Calculations on a Ga atom (bonded to 4 O at 1.80 to 1.87 Å) (the higher in coupling of 2 such) in a-In–Ga–Zn–O with cation ratio In:Ga:Zn = 1:4:1 (quenched structure 2, no defects) with r²SCAN with semicore states (remark: such values missed their lab check; a learned potential made the glass) yield a NQCC C_Q for Ga-71 of 18.2 MHz.

With rev-vdW-DF2, we obtain for Zr4Al3 (P6/mmm, No. 191) a nearest-neighbor Al-Al distance of 2.712 Å, a shortest Al-Zr interatomic distance of 3.051 Å and a nearest-neighbor Zr-Zr distance of 2.576 Å.

Calculations on MoF6* + H* → MoF5* + HF* over Mo(110) at an H precoverage of 10.7 per nm² (1.12 nm² surface supercell) with r²SCAN+rVV10//rev-vdW-DF2 (remark: the same calculation in rev-vdW-DF2 missed its lab check on clean surfaces' barriers; a bond is so stretched that an adsorbate may be little more than its pieces; an adsorbed state may be short-lived; a ligand has nearly left the adsorbed molecule) yield an activation energy relative to the separately adsorbed reactants of 1.29 eV.

Calculations on H adatom on Ru(0001) precovered with 13.8 CH per nm² (1.02 nm² surface supercell) with rev-vdW-DF2 yield a shortest H-Ru distance (adsorbate H, surface Ru) of 1.88 Å.